Crystal; Space group; Case; Functional; Computed E_gap [eV]; lab value
Ti2In3; P4/m; -; HSEsol; 0.00; -
YGaSc₄Al₄N₁₀; C2; -; PBE0; 2.87; -
Ge₃Si; Pmc2₁; (010) surface, 6.9-Å-thick slab passivated with hydrogen; HSE12; 1.96; -
Ba₃Pd₇In₂; -; film, in (100) orientation,, ≈14-Å-thick layer with the outermost In substituted by Ga, indices in the ordered crystal's lattice basis; HSE; 0.00; -
PtNi₃Cu₂Al₄; P3m1; (112̄0) surface, 6.0 Å slab; HSE; 0.00; -
KLiAgVO4; I-4; -; LAK; 3.10; -
AgBC4PN3; R3m; -; MVS; 4.19; -
Sc₃GeN; P4/mbm; (101) surface, 3.5 Å slab; HSE; 0.44; -
Sc₄PdNi₃; R3̄m; -; r2SCAN+rVV10; 0.00; -
AuF2; Cmce; -; HSE06+D3(BJ); 0.00; -
Ca₂PdO₄; Fd3̄m; -; PBEsol+SOC; 0.00; -
Sn₄SbAs₂; I4̄2m; (101) surface, 15.7 Å slab; HSE; 0.00; -
WIr₂Ga; -; film, in (110) orientation,, around 10 Å in thickness; GGA-PBEsol; 0.00; -
CdTe; Pbca; -; HSE; 1.64; CdTe (F-43m): band gap 1.45 eV (bulk)
Mg3RhAg2; P-3m1; (10-10) surface, 7.8 Å film; HISS; 0.00; -
Ag₃AuIn₄Sn₄; P4̄3m; -; r²SCAN; 0.00; -